DFT results

crystal	space group	method	result	expt.
ScLaSe₃	Cmcm, orthorhombic	r²SCAN+D4	density 5.58 g/cm^3; energy above the lowest-energy combination of other phases -8 meV per atom	-
LiCs₂AsO₄	Cmc2₁, orthorhombic	r²SCAN+rVV10	density 4.68 g/cm^3; energy above the lowest-energy combination of other phases -12 meV per atom; atomization energy per atom 4.20 eV/atom	-
PbScK	F-43m, cubic	r2SCAN	density 4.54 g/cm^3; atomization energy per atom 2.52 eV/atom	-
ordered Ga₀.₅Al₀.₅ICl	C2, monoclinic	r²SCAN+D4	density 3.44 g/cm^3	-
TlInCl2	Pmmn	r²SCAN+rVV10	density 5.57 g/cm^3; energy above the lowest-energy combination of other phases 38 meV per atom; atomization energy per atom 3.00 eV/atom	-
HgCa₂	Pnma, orthorhombic	r2SCAN	density 4.98 g/cm^3; energy above the lowest-energy combination of other phases -13 meV per atom; atomization energy per atom 1.99 eV/atom; total DOS at the Fermi energy 0.81 per eV per atom	-
Al₆YSiP₈	P3m1, trigonal	r2SCAN	density 2.65 g/cm^3; energy above the lowest-energy combination of other phases 105 meV per atom; atomization energy per atom 4.30 eV/atom; total DOS at the Fermi energy 0.15 per eV per atom	-
BaIrB	P4/nmm	r²SCAN+rVV10	density 7.54 g/cm^3; atomization energy per atom 5.85 eV/atom	-
AsOBr	P2₁, monoclinic	r²SCAN+D4	density 3.92 g/cm^3; energy above the lowest-energy combination of other phases 1 meV per atom	-
Be₂Cu₂Zr	I4/mmm, tetragonal	r2SCAN	density 6.28 g/cm^3; energy above the lowest-energy combination of other phases 92 meV per atom; atomization energy per atom 4.37 eV/atom; total DOS at the Fermi energy 0.62 per eV per atom	-
CaMg2Ag	Cmcm	r2SCAN	density 3.31 g/cm^3; energy above the lowest-energy combination of other phases -7 meV per atom; atomization energy per atom 2.31 eV/atom; total DOS at the Fermi energy 0.50 per eV per atom	-
TlPt₂Sb	P-6m2, hexagonal	r2SCAN	density 14.16 g/cm^3; energy above the lowest-energy combination of other phases 32 meV per atom; atomization energy per atom 4.32 eV/atom; total DOS at the Fermi energy 0.41 per eV per atom	-
NaBF₄	I-42m, tetragonal	r2SCAN	density 2.64 g/cm^3; energy above the lowest-energy combination of other phases 7 meV per atom; atomization energy per atom 4.97 eV/atom	NaBF4 (orthorhombic, Cmcm): density = 2.47 g/cm³
K2TlAsS3	Cm	r2SCAN	density 3.81 g/cm^3; energy above the lowest-energy combination of other phases 30 meV per atom; atomization energy per atom 3.08 eV/atom	-
Suzuki-type MgLi₆Br₈	Fm-3m, cubic	r2SCAN	density 3.54 g/cm^3; energy above the lowest-energy combination of other phases 4 meV per atom; atomization energy per atom 3.19 eV/atom	-
InLiI	C2/m, monoclinic	r²SCAN+rVV10	density 4.80 g/cm^3; atomization energy per atom 2.72 eV/atom; total DOS at the Fermi energy 0.188 per eV per atom	-
Ag₃Ba₂Ge₅	Ibam, orthorhombic	r2SCAN	density 6.93 g/cm^3; atomization energy per atom 3.54 eV/atom; total DOS at the Fermi energy 0.275 per eV per atom	-
NbPtNBr₄	C2, monoclinic	r²SCAN+rVV10	density 5.69 g/cm^3; atomization energy per atom 3.89 eV/atom	-
InCuGeSe₄	I-4, tetragonal	r²SCAN+rVV10	density 5.52 g/cm^3; energy above the lowest-energy combination of other phases -6 meV per atom; atomization energy per atom 3.54 eV/atom	-
Mg3Ir	P63/mmc	PBE	density 5.85 g/cm^3; energy above the lowest-energy combination of other phases 16 meV per atom; atomization energy per atom 3.27 eV/atom; total DOS at the Fermi energy 0.37 per eV per atom	-
K6Na(AsF6)7	P-3	r²SCAN+rVV10	density 2.87 g/cm^3; energy above the lowest-energy combination of other phases 41 meV per atom; atomization energy per atom 3.80 eV/atom	-
MgKP	P4/nmm, tetragonal	r²SCAN+rVV10	density 2.13 g/cm^3; energy above the lowest-energy combination of other phases -172 meV per atom; atomization energy per atom 2.91 eV/atom	-
Cs₃As₇	P1, triclinic	r2SCAN	density 3.82 g/cm^3; energy above the lowest-energy combination of other phases 41 meV per atom; atomization energy per atom 2.68 eV/atom	-
CdPbO₃	Pm-3m, cubic	r²SCAN+rVV10	density 8.49 g/cm^3; energy above the lowest-energy combination of other phases 521 meV per atom; atomization energy per atom 3.25 eV/atom; total DOS at the Fermi energy 0.07 per eV per atom	-
OsTiB	P-62m, hexagonal	r2SCAN	density 11.85 g/cm^3; energy above the lowest-energy combination of other phases 32 meV per atom; atomization energy per atom 7.13 eV/atom; total DOS at the Fermi energy 0.22 per eV per atom	-
Pb₂CaF₆	P-3m1, trigonal	r2SCAN	density 6.54 g/cm^3; atomization energy per atom 4.54 eV/atom	-
HfMg₆O₈	Fm-3m, cubic	r2SCAN	density 4.78 g/cm^3; energy above the lowest-energy combination of other phases 120 meV per atom; atomization energy per atom 5.64 eV/atom	-
CsGeCl₃	R3m, rhombohedral	r2SCAN	density 1.72 g/cm^3; atomization energy per atom 3.15 eV/atom	CsGeCl3 (hexagonal): density = 3.15 g/cm³ (298 K)
GaCuRb₂P₂	Pmmn, orthorhombic	r²SCAN+rVV10	density 4.05 g/cm^3; energy above the lowest-energy combination of other phases 15 meV per atom; atomization energy per atom 3.12 eV/atom	-
Bi₂Li₄O₅	Cmcm, orthorhombic	r2SCAN	density 6.22 g/cm^3; energy above the lowest-energy combination of other phases 48 meV per atom; atomization energy per atom 3.95 eV/atom	-
MgSn₂B₂O₆	P-3, trigonal	r²SCAN+rVV10	density 4.25 g/cm^3; atomization energy per atom 5.80 eV/atom	-
Re₂Mo₃Cs₄O₁₈	C2/c, monoclinic	r2SCAN	density 4.38 g/cm^3; energy above the lowest-energy combination of other phases 7 meV per atom; atomization energy per atom 5.32 eV/atom	-